{"compound": "Ga2O3", "space_group": "C2/m", "system": "cleavage through a sheet of interstitial H in the (100) plane, β-gallia-type structure, axes b < c < a, β = 104°, 11.29 H per nm² or 2 per primitive cell of the plane, neutral cell, cut between atomic planes 1.83 Å apart, with O outermost on both sides, with H on the relaxed surface after cleaving", "method": "DFT (r2SCAN)", "remark": "may be a surface state", "ionization potential (IP) of the highest occupied state for the H-decorated surface [eV]": 6.76}